Compound; Case; Method; Remark; Result
crystalline SiO₂ in the α-cristobalite form, (101) face, with 4.9 F atoms/nm²; ligand transfer F* + SiCl4 → Cl* + SiFCl3, which hands Cl to a top Si atom (originally bonded to 3 O and 1 F), 1.63 nm² cell; rev-vdW-DF2//r²SCAN+rVV10; r2SCAN+rVV10 missed its lab check on barriers; "reaction barrier with respect to the adsorbed reactant 2.03 eV; saddle-point energy relative to the separated reactants 1.74 eV; Ea,rev (from the adsorbed products) 2.05 eV; overall activation barrier including product desorption (maximum energy increase from any state to a subsequent one) 2.03 eV"
Si(001)-(2×1) with all other surface sites capped by Cl; reaction SiH3CH3(g) → SiH2CH3* + H* (dissociative adsorption) at the two atoms of one dimer (bare Si and bare Si), 2.36 nm² cell; HSE06-D3(BJ)//r²SCAN+rVV10 with a ωB97M-V cluster correction; r2SCAN+rVV10 missed its lab check on barriers; "activation energy with respect to the adsorbed reactant 0.42 eV; ΔETS with reactants at infinite separation as reference -0.43 eV; energy barrier of the reverse step 2.12 eV"
clean Mo(110) surface; "reaction Ti(NMe2)4 → C8H23N4Ti* + H* (by C-H scission; Ti(NMe2)4 = tetrakis(dimethylamido)titanium), 1.12 nm² cell"; r²SCAN+rVV10; this method missed its lab check on barriers; "energy barrier with respect to the adsorbed state 0.44 eV; ΔE‡ relative to the separated reactants -3.09 eV"
clean Si(001)-2×1; reaction BH3(g) → BH2* + H* (dissociative adsorption) at the two atoms of one dimer (bare Ge and bare Ge), 2.36 nm² cell; r²SCAN+rVV10; this method missed its lab check on barriers; "activation energy with respect to the adsorbed reactant 0.10 eV; ΔETS with reactants at infinite separation as reference -1.42 eV; energy barrier of the reverse step 0.12 eV"
fluorinated wurtzite ZnO (101̄0) surface with an F coverage of 11.9 nm⁻²; ligand transfer F* + AlCl(CH3)2 → Cl* + AlF(CH3)2, which hands Cl to a top Zn atom (originally bonded to 4 F and 1 O), 1.34 nm² cell; HSE06-D3(BJ)//r²SCAN+rVV10; "r2SCAN+rVV10 missed its lab check on barriers; a higher saddle may lie on the way; a lower path may exist; the surface is metastable, as it has a lower form"; "reaction barrier with respect to the adsorbed reactant 0.33 eV; saddle-point energy relative to the separated reactants -1.62 eV; Ea,rev (from the adsorbed products) 0.87 eV; overall activation barrier including product desorption (maximum energy increase from any state to a subsequent one) 1.65 eV"
fluorinated monoclinic HfO₂(1̄11) surface at a F coverage of 18.3 nm⁻²; ligand transfer F* + SOCl2 → Cl* + SOFCl, which hands Cl to a top Hf atom (originally bonded to 5 F and 3 O), 1.31 nm² cell; r²SCAN+rVV10; "this method missed its lab check on barriers; a higher saddle may lie on the way; other bonds change too; the barrier may be largely the molecule's release from another site; the starting site has a lower form; the surface is metastable, as it has a lower form"; "reaction barrier with respect to the adsorbed reactant 0.96 eV; saddle-point energy relative to the separated reactants 0.24 eV; Ea,rev (from the adsorbed products) 0.06 eV; overall activation barrier including product desorption (maximum energy increase from any state to a subsequent one) 1.12 eV"
AlN(0001) face with θ_OH = 3/4 and θ_H₂O = 1/4 on the topmost Al sites; etch step *Al + *OH + HBr(g) → *Al-Br + H2O(g) (HBr turning OH into H2O), 1.00 nm² cell; HSE06-D3(BJ)//r²SCAN+rVV10; "not checked against measurements; a higher saddle may lie on the way; other bonds change too; the polar slab has an unscreened field; the saddle covers only a later part of the step; the saddle may be that of another motion; the surface is metastable, as it has a lower form"; "reaction barrier relative to the initial structure of the pathway 0.34 eV; saddle-point energy relative to the separated-reactant asymptote -0.58 eV; overall Ea (max. rise from any state to a later one, incl. desorption) 0.45 eV"
clean In0.5Ga0.5P(110); "reaction AsH3(g) → AsH2* + H* (dissociative adsorption; AsH2 goes to the Ga atom and H to the P atom) at two bonded surface atoms (bare Ga and bare P), 1.36 nm² cell"; HSE06-D3(BJ)//r²SCAN+rVV10; "r2SCAN+rVV10 missed its lab check on barriers; one random arrangement of the alloy"; "activation energy with respect to the adsorbed reactant 1.08 eV; ΔETS with reactants at infinite separation as reference 0.26 eV; energy barrier of the reverse step 1.41 eV"
clean Si0.75Ge0.25(001)-2×1, strained to the lattice of Si (−1.0%); reaction BH3(g) → BH2* + H* (dissociative adsorption) at the two atoms of one dimer (bare Ge and bare Ge), 2.36 nm² cell; r²SCAN+rVV10; "this method missed its lab check on barriers; one random arrangement of the alloy"; "activation energy with respect to the adsorbed reactant 0.12 eV; ΔETS with reactants at infinite separation as reference -1.40 eV; energy barrier of the reverse step 0.07 eV"
otherwise hydrogen-terminated silicon (001)-(2×1) with one phosphorus atom just below the adsorption site; reaction SiHCl3(g) → SiHCl2* + Cl* (dissociative adsorption) at the two atoms of one dimer (bare Si and bare Si), 2.36 nm² cell; RPBE//r²SCAN+rVV10; r2SCAN+rVV10 missed its lab check on barriers; "activation energy with respect to the adsorbed reactant 0.53 eV; ΔETS with reactants at infinite separation as reference 0.80 eV; energy barrier of the reverse step 1.42 eV; overall reaction barrier, maximum energy rise from any state to a subsequent state 0.80 eV"
β-Si₃N₄(0001) with 6.0 OH/nm² and 6.0 NH/nm²; reaction N-H* + Hf(OtBu)4 → N-Hf(OtBu)3* + tBuOH (Hf(OtBu)4 = tetrakis(tert-butoxo)hafnium), 1.50 nm² cell; optB88-vdW//r²SCAN+rVV10; "r2SCAN+rVV10 missed its lab check on barriers; a higher saddle may lie on the way; the slab has a lower form"; "energy barrier with respect to the adsorbed state 1.68 eV; ΔE‡ relative to the separated reactants 0.34 eV"
native copper oxide modeled as Cu₂O(100) with 5.6 bridging OH nm⁻²; reaction WCl5 → WCl4* + Cl* (with one of the surface's O pulled off it and onto the W, so that the unit has no bond to the surface), 1.43 nm² cell; optB88-vdW//r²SCAN+rVV10; "r2SCAN+rVV10 missed its lab check on barriers; a lower path may exist; a lower, reacted state exists; an electron probably moves on adsorption; includes a rearrangement of the surface"; energy barrier with respect to the adsorbed state 0.24 eV
methylated silica glass (SiCOH) with three Si atoms for every two methyl groups (simulation cell Si₂₇C₁₈O₄₅H₅₄); reaction Si-CH3 + NH3 → Si-NH2 + CH4 of one molecule with one Si-CH3 bond, at the bond with the lowest transition state found; rev-vdW-DF2 on r²SCAN+rVV10 geometries; "barely checked against measurements; the glass is a bond-switching model; probably about 0.2 eV too low, to judge by coupled cluster on molecules"; activation energy Ea from the lowest-energy pre-reaction state at the bond 1.36 eV
clean Ge(001)-2×1; reaction Si3H8(g) → SiH(SiH3)2* + H* (dissociative adsorption) at the two atoms of one dimer (bare Ge and bare Ge), 2.56 nm² cell; rev-vdW-DF2//r²SCAN+rVV10; r2SCAN+rVV10 missed its lab check on barriers; "activation energy with respect to the adsorbed reactant 0.55 eV; ΔETS with reactants at infinite separation as reference -0.09 eV; energy barrier of the reverse step 1.56 eV; overall reaction barrier, maximum energy rise from any state to a subsequent state 0.55 eV"
clean GaAs(110); "reaction Al(CH3)3(g) → Al(CH3)2* + CH3* (dissociative adsorption; Al(CH3)2 goes to the As atom and CH3 to the Ga atom) at two bonded surface atoms (bare Ga and bare As), 1.35 nm² cell"; rev-vdW-DF2//r²SCAN+rVV10; r2SCAN+rVV10 missed its lab check on barriers; "activation energy with respect to the adsorbed reactant 0.24 eV; ΔETS with reactants at infinite separation as reference -0.69 eV; energy barrier of the reverse step 0.35 eV"
TiN(111), with a full layer of O in the places of the next N, and H on one O in three; reaction O-H* + HfCp2Cl2 → O-Hf(C5H5)2Cl* + HCl (HfCp2Cl2 = dichlorobis(cyclopentadienyl)hafnium), 0.93 nm² cell; r²SCAN+rVV10; "this method missed its lab check on barriers; a lower path may exist"; "energy barrier with respect to the adsorbed state 1.50 eV; ΔE‡ relative to the separated reactants 0.42 eV"
2×2 Ga adatom structure of clean GaN(0001̄); "reaction N2H4(g) → N2H3* + H* (dissociative adsorption; N2H3 goes to the Ga adatom and H to the N rest atom) at an adatom and the nearest rest atom (bare Ga and bare N), 1.05 nm² cell"; HSE06-D3(BJ)//r²SCAN+rVV10; r2SCAN+rVV10 missed its lab check on barriers; "activation energy with respect to the adsorbed reactant 0.45 eV; ΔETS with reactants at infinite separation as reference -1.45 eV; energy barrier of the reverse step 1.56 eV"
OH-terminated amorphous Ta₂O₅ (4.7 OH nm⁻²); reaction O-H* + Ru(EtCp)(NC4H4) → O-Ru(EtCp)* + pyrrole (Ru(EtCp)(NC4H4) = (ethylcyclopentadienyl)(pyrrolyl)ruthenium), 1.27 nm² cell; ωB97M-V//r²SCAN+rVV10; "r2SCAN+rVV10 missed its lab check on barriers; a lower path may exist; one patch of a glass that a learned potential made; the slab has a lower form"; "energy barrier with respect to the adsorbed state 1.46 eV; ΔE‡ relative to the separated reactants -0.63 eV"
amorphous InGaZnO₄ with a surface OH concentration of 6.9 per nm²; "reaction O-InCl2* + H2O → O-InCl(OH)* + HCl (co-reactant's ligand exchange; following O-H* + InCl3 → O-InCl2* + HCl; the grafted In is bonded to three O of the surface), 1.16 nm² cell"; RPBE//r²SCAN+rVV10; "r2SCAN+rVV10 missed its lab check on barriers; a higher saddle may lie on the way; a lower path may exist; no saddle was found; one patch of a glass that a learned potential made"; activation energy with respect to the adsorbed reactant 0.87 eV
LaF3(0001); ligand transfer F* + SiCl4 → Cl* + SiFCl3, which hands Cl to a top La atom (originally bonded to 9 F), 1.33 nm² cell; rev-vdW-DF2//r²SCAN+rVV10; "r2SCAN+rVV10 missed its lab check on barriers; other bonds change too"; "reaction barrier with respect to the adsorbed reactant 0.38 eV; saddle-point energy relative to the separated reactants -0.04 eV; Ea,rev (from the adsorbed products) 1.04 eV; overall activation barrier including product desorption (maximum energy increase from any state to a subsequent one) 0.50 eV"
amorphous Si₂N₂O with NH₂, OH and NH surface densities of 1.7, 3.4 and 3.4 nm⁻², respectively; etch step (*NH)2(*O)SiF + HF(g) + H2O(g) → (*NH)(*O)SiF2 + *NH2 + H2O(g) (HF breaking the Si-N back bond, with H2O as the proton's relay), at the Si that starts bonded to F at 1.59, O at 1.64, N at 1.69 and N at 1.71 Å, whose 1.71 Å bond breaks, 1.18 nm² cell; HSE06-D3(BJ)//r²SCAN+rVV10; "r2SCAN+rVV10 missed its lab check on barriers; its edge-sharing tetrahedra may be unusually reactive; one patch of a glass that a learned potential made; one site of one small amorphous model; the surface is metastable, as it has a lower form"; "reaction barrier measured from the adsorbed initial state 0.93 eV; saddle-point energy relative to the separated-reactant asymptote -0.22 eV; reverse barrier height measured from the adsorbed product state 1.48 eV"
HfF₄(100); ligand transfer F* + SiCl4 → Cl* + SiFCl3, which hands Cl to a top Hf atom (originally bonded to 6 F), 1.52 nm² cell; r²SCAN+rVV10; this method missed its lab check on barriers; "reaction barrier with respect to the adsorbed reactant 0.85 eV; saddle-point energy relative to the separated reactants 0.24 eV; Ea,rev (from the adsorbed products) 0.97 eV; overall activation barrier including product desorption (maximum energy increase from any state to a subsequent one) 0.85 eV"
clean Ru(0001) surface; "reaction PhSH → S* + C6H5* + H* (in which further bonds part too; PhSH = benzenethiol), 1.01 nm² cell"; r²SCAN+rVV10; this method missed its lab check on barriers; "energy barrier with respect to the adsorbed state 0.62 eV; ΔE‡ relative to the separated reactants -3.03 eV"
hydroxylated β-Ga₂O₃ substrate, (010) face, OH site density 5.8 nm^-2 (terminal) and 5.8 nm^-2 (bridging); "reaction O-H* + O-Sn(NMe2)3* → (O)2Sn(NMe2)2* + HNMe2 (later ligand exchange; following O-H* + Sn(NMe2)4 → O-Sn(NMe2)3* + HNMe2; the grafted Sn is bonded to one O and one OH of the surface), 1.37 nm² cell"; r²SCAN+rVV10; "this method missed its lab check on barriers; a higher saddle may lie on the way"; "Ea from the start of the path 0.24 eV; activation energy of the reverse reaction starting from the adsorbed products 0.41 eV; effective energy barrier including the desorption step (largest climb from any state to any later state) 1.66 eV"